DFT results

1. Pt2AuBi8 (space group C2/m, No. 12): r²SCAN+rVV10 platinum 5d density of states at the Fermi energy per eV per platinum atom 0.21, gold 5d density of states at the Fermi energy per eV per gold atom 0.10, bismuth 6s density of states at the Fermi energy per eV per bismuth atom 0.033, bismuth 6p density of states at the Fermi energy per eV per bismuth atom 0.49
2. BiSc6Se3 (space group P21/m): r²SCAN bismuth 6s density of states at the Fermi energy per eV per bismuth atom 0.009, bismuth 6p density of states at the Fermi energy per eV per bismuth atom 0.055, scandium 3d density of states at the Fermi energy per eV per scandium atom 0.91, selenium 4p density of states at the Fermi energy per eV per selenium atom 0.054
3. Ca2Zn12Al5 (space group R-3m, No. 166): r²SCAN calcium 3d density of states at the Fermi energy per eV per calcium atom 0.27, zinc 3d density of states at the Fermi energy per eV per zinc atom 0.008, aluminum 3p density of states at the Fermi energy per eV per aluminum atom 0.19
4. La4GeSe2S (space group Imma, No. 74): r²SCAN+rVV10 lanthanum 5d density of states at the Fermi energy per eV per lanthanum atom 0.59, lanthanum 4f density of states at the Fermi energy per eV per lanthanum atom 0.11, germanium 4s density of states at the Fermi energy per eV per germanium atom 0.002, germanium 4p density of states at the Fermi energy per eV per germanium atom 0.15, selenium 4p density of states at the Fermi energy per eV per selenium atom 0.064, sulfur 3p density of states at the Fermi energy per eV per sulfur atom 0.040
5. Zr3Ru2Ag (space group P4/mmm, No. 123): r²SCAN zirconium 4d density of states at the Fermi energy per eV per zirconium atom 0.67, ruthenium 4d density of states at the Fermi energy per eV per ruthenium atom 0.31, silver 4d density of states at the Fermi energy per eV per silver atom 0.083
6. Mg2NiIr3Sn4 (space group P-4m2): r²SCAN nickel 3d density of states at the Fermi energy per eV per nickel atom 0.32, iridium 5d density of states at the Fermi energy per eV per iridium atom 0.49, tin 5s density of states at the Fermi energy per eV per tin atom 0.052, tin 5p density of states at the Fermi energy per eV per tin atom 0.36
7. La2ScPd9 (space group P4/mmm, No. 123): r²SCAN lanthanum 5d density of states at the Fermi energy per eV per lanthanum atom 0.35, lanthanum 4f density of states at the Fermi energy per eV per lanthanum atom 0.027, scandium 3d density of states at the Fermi energy per eV per scandium atom 0.28, palladium 4d density of states at the Fermi energy per eV per palladium atom 0.071
8. Mn2Sn (space group Pnma, No. 62): r²SCAN manganese 3d density of states at the Fermi energy per eV per manganese atom 0.71, tin 5s density of states at the Fermi energy per eV per tin atom 0.040, tin 5p density of states at the Fermi energy per eV per tin atom 0.29
9. LaRh6GeAs3 (space group P-6m2, No. 187): r²SCAN lanthanum 5d density of states at the Fermi energy per eV per lanthanum atom 0.32, lanthanum 4f density of states at the Fermi energy per eV per lanthanum atom 0.049, rhodium 4d density of states at the Fermi energy per eV per rhodium atom 0.63, germanium 4s density of states at the Fermi energy per eV per germanium atom 0.014, germanium 4p density of states at the Fermi energy per eV per germanium atom 0.17, arsenic 4s density of states at the Fermi energy per eV per arsenic atom 0.032
10. Ba12In3O4 (space group Im-3): r²SCAN+rVV10 barium 5d density of states at the Fermi energy per eV per barium atom 0.42, indium 5s density of states at the Fermi energy per eV per indium atom 0.012, indium 5p density of states at the Fermi energy per eV per indium atom 1.49, oxygen 2p density of states at the Fermi energy per eV per oxygen atom 0.007
11. Pt5GaSn (space group P4/mmm, No. 123): r²SCAN platinum 5d density of states at the Fermi energy per eV per platinum atom 0.47, gallium 4s density of states at the Fermi energy per eV per gallium atom 0.019, gallium 4p density of states at the Fermi energy per eV per gallium atom 0.26, tin 5s density of states at the Fermi energy per eV per tin atom 0.12, tin 5p density of states at the Fermi energy per eV per tin atom 0.14
12. TiAg9 (space group C2/m, No. 12): r²SCAN titanium 3d density of states at the Fermi energy per eV per titanium atom 1.75, silver 4d density of states at the Fermi energy per eV per silver atom 0.044
13. FeCo6Si3 (space group P21/m, No. 11): r²SCAN iron 3d density of states at the Fermi energy per eV per iron atom 0.072, cobalt 3d density of states at the Fermi energy per eV per cobalt atom 0.22, silicon 3p density of states at the Fermi energy per eV per silicon atom 0.13
14. Ca3Pt2Ge4 (space group C2/m, No. 12): r²SCAN calcium 3d density of states at the Fermi energy per eV per calcium atom 0.31, platinum 5d density of states at the Fermi energy per eV per platinum atom 0.28, germanium 4s density of states at the Fermi energy per eV per germanium atom 0.027, germanium 4p density of states at the Fermi energy per eV per germanium atom 0.38
15. CuTi4S8 (space group R-3m, No. 166): r²SCAN copper 3d density of states at the Fermi energy per eV per copper atom 0.18, titanium 3d density of states at the Fermi energy per eV per titanium atom 1.19, sulfur 3p density of states at the Fermi energy per eV per sulfur atom 0.11
16. Ba2Pt4Bi3Sb (space group P-4m2, No. 115): r²SCAN+rVV10 barium 5d density of states at the Fermi energy per eV per barium atom 0.49, platinum 5d density of states at the Fermi energy per eV per platinum atom 0.37, bismuth 6s density of states at the Fermi energy per eV per bismuth atom 0.045, bismuth 6p density of states at the Fermi energy per eV per bismuth atom 0.54, antimony 5s density of states at the Fermi energy per eV per antimony atom 0.092, antimony 5p density of states at the Fermi energy per eV per antimony atom 0.38
17. Dy2FeGa8 (space group P4/mmm, No. 123): r²SCAN dysprosium 5d density of states at the Fermi energy per eV per dysprosium atom 0.34, iron 3d density of states at the Fermi energy per eV per iron atom 0.88, gallium 4s density of states at the Fermi energy per eV per gallium atom 0.060, gallium 4p density of states at the Fermi energy per eV per gallium atom 0.17
18. Ba2Rh5Ga4 (space group Fmmm, No. 69): r²SCAN barium 5d density of states at the Fermi energy per eV per barium atom 0.21, rhodium 4d density of states at the Fermi energy per eV per rhodium atom 0.46, gallium 4s density of states at the Fermi energy per eV per gallium atom 0.039, gallium 4p density of states at the Fermi energy per eV per gallium atom 0.40
19. La6Ge2AsSe3 (space group C2/m, No. 12): r²SCAN+rVV10 selenium 4p density of states at the Fermi energy per eV per selenium atom 0.038
20. Zr2TiNi3PdAs4 (space group Pm, No. 6): r²SCAN zirconium 4d density of states at the Fermi energy per eV per zirconium atom 0.23, titanium 3d density of states at the Fermi energy per eV per titanium atom 0.34, nickel 3d density of states at the Fermi energy per eV per nickel atom 0.15, palladium 4d density of states at the Fermi energy per eV per palladium atom 0.079, arsenic 4s density of states at the Fermi energy per eV per arsenic atom 0.004, arsenic 4p density of states at the Fermi energy per eV per arsenic atom 0.064
21. V3Co3Pt2 (space group Pmmm): r²SCAN vanadium 3d density of states at the Fermi energy per eV per vanadium atom 0.98, cobalt 3d density of states at the Fermi energy per eV per cobalt atom 0.73, platinum 5d density of states at the Fermi energy per eV per platinum atom 0.24
22. PrMnGe (space group P4/nmm, No. 129): r²SCAN praseodymium 5d density of states at the Fermi energy per eV per praseodymium atom 0.084, manganese 3d density of states at the Fermi energy per eV per manganese atom 0.062, germanium 4s density of states at the Fermi energy per eV per germanium atom 0.001, germanium 4p density of states at the Fermi energy per eV per germanium atom 0.017
23. Ag8AuZn2 (space group C2/m, No. 12): r²SCAN silver 4d density of states at the Fermi energy per eV per silver atom 0.036, gold 5d density of states at the Fermi energy per eV per gold atom 0.056, zinc 3d density of states at the Fermi energy per eV per zinc atom 0.004
24. Lu5Ge3 (space group P63/mcm, No. 193): r²SCAN lutetium 5d density of states at the Fermi energy per eV per lutetium atom 0.60, lutetium 4f density of states at the Fermi energy per eV per lutetium atom 0.002, germanium 4s density of states at the Fermi energy per eV per germanium atom 0.007, germanium 4p density of states at the Fermi energy per eV per germanium atom 0.069
25. Sr2InBi2 (space group Cmc21, No. 36): r²SCAN+rVV10 strontium 4d density of states at the Fermi energy per eV per strontium atom 0.17, indium 5s density of states at the Fermi energy per eV per indium atom 0.17, indium 5p density of states at the Fermi energy per eV per indium atom 0.13, bismuth 6s density of states at the Fermi energy per eV per bismuth atom 0.025, bismuth 6p density of states at the Fermi energy per eV per bismuth atom 0.13
26. Nb2MnSi2 (space group C2/m, No. 12): r²SCAN niobium 4d density of states at the Fermi energy per eV per niobium atom 0.49, manganese 3d density of states at the Fermi energy per eV per manganese atom 0.56, silicon 3p density of states at the Fermi energy per eV per silicon atom 0.069
27. Ba3Te2 (space group R-3m, No. 166): r²SCAN+rVV10 barium 5d density of states at the Fermi energy per eV per barium atom 0.47, tellurium 5s density of states at the Fermi energy per eV per tellurium atom 0.004, tellurium 5p density of states at the Fermi energy per eV per tellurium atom 0.027
28. YPtGe (space group Pnma): r²SCAN yttrium 4d density of states at the Fermi energy per eV per yttrium atom 0.47, platinum 5d density of states at the Fermi energy per eV per platinum atom 0.23, germanium 4s density of states at the Fermi energy per eV per germanium atom 0.024, germanium 4p density of states at the Fermi energy per eV per germanium atom 0.36
29. Au2InGaSe4 (space group I-4, No. 82): r²SCAN+rVV10 gold 5d density of states at the Fermi energy per eV per gold atom 0.009, indium 5s density of states at the Fermi energy per eV per indium atom 0.00, indium 5p density of states at the Fermi energy per eV per indium atom 0.00, gallium 4s density of states at the Fermi energy per eV per gallium atom 0.00, gallium 4p density of states at the Fermi energy per eV per gallium atom 0.001, selenium 4p density of states at the Fermi energy per eV per selenium atom 0.009
30. Cu3MnS4 (space group I-42m): r²SCAN copper 3d density of states at the Fermi energy per eV per copper atom 0.41, manganese 3d density of states at the Fermi energy per eV per manganese atom 0.42, sulfur 3p density of states at the Fermi energy per eV per sulfur atom 0.46
31. Zr2Mn4P3 (space group P-62m, No. 189): r²SCAN zirconium 4d density of states at the Fermi energy per eV per zirconium atom 0.54, manganese 3d density of states at the Fermi energy per eV per manganese atom 0.56, phosphorus 3p density of states at the Fermi energy per eV per phosphorus atom 0.10
32. YbTaH7 (space group P21/m): r²SCAN ytterbium 5d density of states at the Fermi energy per eV per ytterbium atom 0.008, ytterbium 4f density of states at the Fermi energy per eV per ytterbium atom 1.54, tantalum 5d density of states at the Fermi energy per eV per tantalum atom 0.029, hydrogen 1s density of states at the Fermi energy per eV per hydrogen atom 0.001